Computed values

## Ni2PtGa3 (P212121), (012) surface, no spin
r²SCAN results
surface energy: 1.5 J/m²